Computed values

With r²SCAN+U, we obtain for tetragonal SnCoSr2O6 [No. 123] a logarithmic derivative of the magnetic moment with respect to volume of 0.45 and a B of 160 GPa.
With r²SCAN+rVV10, we obtain for rhombohedral WV3Te7Se [No. 160] a logarithmic derivative of the magnetic moment with respect to volume of 0.52 and a B of 31.1 GPa.
With r²SCAN, we obtain for monoclinic FeSc2C2 [No. 12] a logarithmic derivative of the magnetic moment with respect to volume of 1.23 and a B of 121 GPa.
Calculations on tetragonal InAu2Y5 [No. 140] with r²SCAN yield a logarithmic derivative of the magnetic moment with respect to volume of -0.16 and a B of 59.0 GPa.
Calculations on tetragonal RuCr8 [No. 139] with r²SCAN yield a logarithmic derivative of the magnetic moment with respect to volume of 1.75 and a B of 128 GPa.
With r²SCAN, we obtain for trigonal Mn6C2N [No. 162] a logarithmic derivative of the magnetic moment with respect to volume of 0.96 and a B of 185 GPa.
With r²SCAN, we obtain for orthorhombic V3La5O7S6 [No. 59] a logarithmic derivative of the magnetic moment with respect to volume of 0.26 and a B of 110 GPa.
With r²SCAN, we obtain for rhombohedral Zn2Ti3Sc2 [No. 160] a logarithmic derivative of the magnetic moment with respect to volume of 13.2 and a B of 90.2 GPa.
Calculations on orthorhombic Ru4Ta3Sc [No. 47] with r²SCAN yield a logarithmic derivative of the magnetic moment with respect to volume of 9.35 and a B of 230 GPa.
With r²SCAN, we obtain for tetragonal In2CuRh4Mn [No. 123] a logarithmic derivative of the magnetic moment with respect to volume of 0.45 and a B of 180 GPa.
Calculations on V4PdPt5 [P4/mmm] with r²SCAN yield a logarithmic derivative of the magnetic moment with respect to volume of 5.03 and a B of 218 GPa.
With r²SCAN+U, we obtain for monoclinic MnAgF5 [No. 15] a logarithmic derivative of the magnetic moment with respect to volume of 0.13 and a B of 28.8 GPa.
With r²SCAN, we obtain for monoclinic Ir8Rh2Ni [No. 12] a logarithmic derivative of the magnetic moment with respect to volume of 18.3 and a B of 340 GPa.
With r²SCAN, we obtain for TiW3Fe8 [P3m1] a logarithmic derivative of the magnetic moment with respect to volume of 1.18 and a B of 199 GPa.
With r²SCAN, we obtain for TiVW4 [C2/m] a logarithmic derivative of the magnetic moment with respect to volume of 31.3 and a B of 236 GPa.
Calculations on tetragonal ZnV8 [No. 139] with r²SCAN yield a logarithmic derivative of the magnetic moment with respect to volume of 12.7 and a B of 132 GPa.